{"compound": "Ba3WO6", "space_group": "Fm-3m", "method": "r²SCAN", "density-of-states mass of the electrons [mₑ]": 1.71, "electron mass in the lightest direction [mₑ]": 0.71, "electron mass in the heaviest direction [mₑ]": 0.71, "electrons' distance to the next band at their edge [eV]": 1.41, "density-of-states mass of the holes [mₑ]": 12.90, "hole mass in the lightest direction [mₑ]": 3.53}
{"compound": "HfTe", "space_group": "P4/nmm, No. 129", "method": "GGA-PBEsol", "logarithmic mean energy of the phonons that couple [meV]": 9.3, "London penetration depth without defects [nm]": 84, "coherence length without defects [nm]": 152, "spread of the superconducting gap over the Fermi surface [%]": 123, "product of λ and the phonons' mean square energy [meV²]": 84}
{"compound": "Na3BN2", "space_group": "P42/mnm, No. 136", "method": "r²SCAN+rVV10", "formation energy [eV per atom]": -0.64}
{"compound": "wurtzite InAs", "space_group": "P63mc, No. 186", "experiment": "InAs (F-43m): formation enthalpy -57.8 kJ/mol, or -0.3 eV/atom", "method": "HSE", "formation energy [eV per atom]": -0.34}
{"compound": "CuYSi2", "space_group": "Cmcm, No. 63", "method": "r²SCAN, from the optical spectrum", "plasma energy of the free electrons [eV]": 3.47}
{"compound": "Be4ThLaC4", "space_group": "P4/mmm, No. 123", "method": "GGA-PBEsol", "logarithmic mean energy of the phonons that couple [meV]": 22.8, "London penetration depth without defects [nm]": 76, "coherence length without defects [nm]": 76, "spread of the superconducting gap over the Fermi surface [%]": 52, "product of λ and the phonons' mean square energy [meV²]": 1133}
{"compound": "Be2MgCl6", "space_group": "P-1, No. 2", "method": "r²SCAN+rVV10", "volume [Å³ per atom]": 20.4}
{"compound": "Li2CaMgCl6", "space_group": "R3", "method": "r²SCAN", "density [g/cm³]": 2.23, "energy above competing phases [meV/atom]": 24, "cohesive energy [eV/atom]": 3.75}
{"compound": "Ti2KAs2H", "space_group": "P4/mmm, No. 123", "method": "r²SCAN+rVV10", "remark": "the magnetic order is undecided", "largest atomic moment [μB]": 0.24, "magnetisation [T]": 0.08, "size of the spin polarisation at Fermi level [%]": 53, "lead of parallel spins over the best other order [meV per magnetic atom]": 0.6}
{"compound": "Li3TlTiSe4", "space_group": "R3m", "method": "r²SCAN", "density [g/cm³]": 4.02, "energy above competing phases [meV/atom]": 21, "cohesive energy [eV/atom]": 3.62}
{"compound": "Hg9Se", "space_group": "R-3m, No. 166", "method": "r²SCAN+rVV10", "volume [Å³ per atom]": 25.4}
{"compound": "BiBaO2Cl", "space_group": "Cmcm, No. 63", "system": "temperature: 300, mass of: Ba, mass: 87.6", "method": "Boltzmann equation in r²SCAN, with Ba's mass set to 87.6", "share of the lattice thermal conductivity that is tunnelling between modes at 300 K by the Boltzmann equation in r2SCAN, with one element's mass changed [%]": 4, "share of the heat-carrying phonons' scattering that is by four-phonon collisions at 300 K by the Boltzmann equation in r2SCAN, with one element's mass changed [%]": 9, "free path beyond which half of the heat is carried at 300 K by the Boltzmann equation in r2SCAN, with one element's mass changed [nm]": 18.8}
{"compound": "SrPbB2O6", "space_group": "R-3, No. 148", "method": "r²SCAN", "highest zone-centre line's slope with pressure [cm⁻¹ per GPa]": 6.21, "highest zone-centre line's Grüneisen parameter": 0.51, "slope with pressure of the highest Raman-active line [cm⁻¹ per GPa]": 6.57, "least Grüneisen parameter of a zone-centre line above 50 cm⁻¹": -1.45, "bulk modulus under hydrostatic pressure [GPa]": 100, "highest vibration at Γ, without the longitudinal shift [cm⁻¹]": 1219}
{"compound": "Ni6Co6LaB6", "space_group": "R-3m, No. 166", "method": "PBEsol, Reuss's bound at 300 K", "Reuss bulk modulus at 300 K by PBEsol [GPa]": 223}
{"compound": "Ga7Ge2Sb9H2", "space_group": "Amm2, No. 38", "method": "r²SCAN", "density [g/cm³]": 5.18, "energy above competing phases [meV/atom]": 51, "cohesive energy [eV/atom]": 2.87}
{"compound": "Tl3AsO4", "space_group": "Imm2, No. 44", "method": "r²SCAN", "formation energy [eV per atom]": -1.15}
{"compound": "NaCl-type ZrB", "experiment": "density 6.5 g/cm³ (NaCl type)", "method": "r²SCAN+rVV10", "density [g/cm³]": 5.74, "energy above competing phases [meV/atom]": 364, "cohesive energy [eV/atom]": 6.57, "states at Fermi level [per eV per atom]": 0.55}
{"compound": "CaOHF", "space_group": "P213, No. 198", "method": "r²SCAN", "magnetic moment [μB per atom]": 0.00}
{"compound": "CaIrH6", "space_group": "R3m", "method": "r²SCAN", "density [g/cm³]": 4.42, "energy above competing phases [meV/atom]": 277, "cohesive energy [eV/atom]": 3.09, "states at Fermi level [per eV per atom]": 0.32}
{"compound": "BeIr2ScB", "space_group": "I4mm, No. 107", "method": "r²SCAN", "density [g/cm³]": 11.40, "energy above competing phases [meV/atom]": 74, "cohesive energy [eV/atom]": 6.41, "states at Fermi level [per eV per atom]": 0.17}
{"compound": "PbRbBr3", "space_group": "P4/mbm, No. 127", "method": "r²SCAN+rVV10", "hole mass in the heaviest direction [mₑ]": 0.32, "holes' distance to the next band at their edge [eV]": 1.18, "electrons' least distance to the next band, among the states near their edge [eV]": 0.25, "holes' least distance to the next band, among the states near their edge [eV]": 1.04}
{"compound": "ScLiO2", "space_group": "I41/amd, No. 141", "method": "r²SCAN", "electronic permittivity": 3.94, "lowest optical vibration [cm⁻¹]": 149, "highest vibration at Γ, with the longitudinal shift [cm⁻¹]": 767, "largest principal refractive index": 1.99, "largest principal Born charge of Sc [e]": 3.96}
{"compound": "AgLi4F5", "space_group": "C2/m, No. 12", "method": "HSE", "calculated band gap [eV]": 4.75}
{"compound": "IrTl2LiCl6", "space_group": "P-3m1, No. 164", "method": "r²SCAN, of the electrons alone, at long wavelengths", "birefringence": 0.115, "refractive index": 2.006}
{"compound": "BiSbI4Cl2", "space_group": "C2/m", "method": "r²SCAN+D4", "volume [Å³ per atom]": 39.5}
{"compound": "InSn2Br5", "space_group": "I4/mcm", "method": "r²SCAN", "remark": "or more", "electron mass in the heaviest direction [mₑ]": 50}
{"compound": "BaTeO3", "space_group": "Ama2", "method": "r²SCAN", "electron effective mass [electron masses]": 1.28}
{"compound": "Rb2CdSe2O6", "space_group": "R-3m, No. 166", "method": "HSE", "formation energy [eV per atom]": -1.28}
{"compound": "InScO3", "space_group": "R3c, No. 161", "system": "temperature: 300", "method": "Boltzmann equation in PET-OMAD, on a structure that the potential relaxed and DFT didn't", "share of the lattice thermal conductivity that is tunnelling between modes at 300 K by the Boltzmann equation in a learned potential [%]": 4, "share of the heat-carrying phonons' scattering that is by four-phonon collisions at 300 K by the Boltzmann equation in a learned potential [%]": 4, "free path beyond which half of the heat is carried at 300 K by the Boltzmann equation in a learned potential [nm]": 67.7}
{"compound": "Ac2Al2I", "space_group": "P-3m1", "method": "r²SCAN+rVV10", "formation energy [eV per atom]": -0.77}
{"compound": "BaN3Cl", "space_group": "P21/m, No. 11", "method": "r²SCAN", "electronic permittivity": 3.13}
{"compound": "Zn2HfO9P2", "space_group": "I4cm, No. 108", "method": "r²SCAN", "magnetic moment [μB per atom]": 0.00}